Relaxed structures from a DFT study of one impact of a neutral 35 eV Ar atom on bare Si0.5Ge0.5(100), with buckled dimers (p(2×2)); incident along the normal, on a line that passes 0.80 Å from Ge at the top and 1.81 Å from Ge 1.5 Å below the top

They can include metastable forms, forms that only their symmetry keeps from distorting, and reference structures, such as a clean host or a free molecule. Many lattices were held, and may come from another functional. Learned potentials proposed many of the starting structures, and made any amorphous part.

A slab after an impact (56 Ge, 32 H and 56 Si atoms), relaxed in r2SCAN with the first 64 atoms held:
144
Lattice="11.0667 11.0667 0 -11.0667 11.0667 0 0 0 23.5" pbc="T T F"
H -0.809 1.954 2.036
H 0.807 3.582 2.037
H -3.584 4.721 2.046
H 1.93 4.685 2.029
H -1.934 6.326 2.044
H 3.584 6.371 2
H -6.343 7.488 2.036
H -0.83 7.505 2.044
H 4.724 7.489 2.036
H -4.725 9.119 2.042
H 0.831 9.102 2.049
H 6.342 9.119 2.042
H -9.139 10.234 2.016
H -3.599 10.225 2.018
H 1.928 10.234 2.016
H 7.467 10.225 2.018
H -7.469 11.909 2.015
H -1.946 11.907 2.006
H 3.598 11.909 2.015
H 9.121 11.907 2.006
H -6.363 12.983 2.021
H -0.809 13.021 2.036
H 4.704 12.983 2.021
H 0.807 14.649 2.037
H -4.695 14.666 2.016
H 6.372 14.666 2.016
H -3.584 15.788 2.046
H 1.93 15.752 2.029
H -1.934 17.393 2.044
H 3.584 17.437 2
H -0.83 18.571 2.044
H 0.831 20.168 2.049
Si 0 2.767 2.959
Si -2.767 5.533 2.959
Ge 2.767 5.533 2.959
Si -5.533 8.3 2.959
Si 0 8.3 2.959
Si 5.533 8.3 2.959
Ge -8.3 11.067 2.959
Ge -2.767 11.067 2.959
Ge 2.767 11.067 2.959
Ge 8.3 11.067 2.959
Ge -5.533 13.833 2.959
Si 0 13.833 2.959
Ge 5.533 13.833 2.959
Si -2.767 16.6 2.959
Ge 2.767 16.6 2.959
Si 0 19.367 2.959
Si 1.383 1.383 4.343
Ge -1.383 4.15 4.343
Si 4.15 4.15 4.343
Si -4.15 6.917 4.343
Si 1.383 6.917 4.343
Si 6.917 6.917 4.343
Ge -6.917 9.683 4.343
Ge -1.383 9.683 4.343
Ge 4.15 9.683 4.343
Ge 9.683 9.683 4.343
Ge -4.15 12.45 4.343
Si 1.383 12.45 4.343
Ge 6.917 12.45 4.343
Ge -1.383 15.217 4.343
Si 4.15 15.217 4.343
Si 1.383 17.983 4.343
Si 2.672 2.842 5.635
Si 0.004 5.557 5.681
Si -2.795 8.324 5.702
Ge 2.767 8.265 5.697
Si 8.281 8.292 5.688
Si -5.531 11.063 5.721
Ge -0.013 11.115 5.699
Si 2.763 13.844 5.672
Si 0.091 16.53 5.717
Ge -0.024 0.071 5.779
Ge -2.747 2.751 5.814
Ge -5.514 5.52 5.754
Si 5.552 11.019 5.754
Ge -2.757 13.832 5.8
Ge -5.504 16.556 5.781
Ge 2.776 19.331 5.755
Si 1.369 9.69 6.935
Ge -7.128 12.375 6.909
Si -9.64 9.726 7.017
Ge -1.294 18.008 6.956
Si 1.254 4.117 7.053
Ge -1.399 6.935 7.053
Ge 4.095 12.422 7.058
Si -1.324 12.5 7.132
Si 1.463 15.193 7.14
Si 6.923 15.206 7.15
Ge 4.147 6.913 7.2
Ge 6.939 9.593 7.19
Ge -4.138 9.715 7.177
Si -4.21 15.076 7.194
Si -1.378 1.407 7.281
Ge -6.865 6.929 7.26
Si 2.577 11.038 8.321
Si -2.782 5.567 8.428
Ge 0.037 8.429 8.417
Si -8.364 11.05 8.431
Ge -5.799 13.72 8.406
Ge 0.114 19.406 8.368
Ge 2.568 5.503 8.461
Si 0.18 13.692 8.487
Ge 5.518 13.802 8.495
Si -0.015 2.826 8.603
Ge -2.653 11.171 8.597
Si 5.508 8.283 8.678
Si -5.497 8.377 8.659
Ge 8.298 11.062 8.672
Ge 2.803 16.532 8.683
Si -2.098 17.255 9.047
Si 4.034 9.79 9.623
Ge -3.814 15.575 9.579
Ge 3.99 4.158 9.912
Si -4.048 6.949 9.899
Si -6.903 9.884 9.851
Si -0.874 10.137 9.877
Si 1.165 12.037 9.862
Si -9.523 12.582 9.866
Ge -1.152 15.148 9.887
Si -1.214 20.737 9.871
Ge -1.429 4.325 9.969
Ge 1.321 6.992 9.976
Ge -3.94 12.845 9.991
Ge 1.542 18.222 9.972
Ge 6.817 12.481 10.092
Ge 4.007 14.931 10.13
Si 5.013 6.301 10.448
Si -6.145 12.082 10.483
Si -10.235 10.514 10.581
Si 6.183 15.87 10.613
Ge -1.813 7.904 10.66
Si 3.353 7.923 10.921
Si -0.43 17.147 10.907
Si 6.454 7.98 10.996
Ge -2.199 18.817 10.96
Si 4.839 11.438 11.072
Ge -3.225 3.287 11.414
Si -0.431 6.092 11.356
Ge -8.568 8.984 11.506
Ge 2.919 12.999 11.573
Ge -7.889 13.469 11.553
Ge 4.905 9.327 12.409
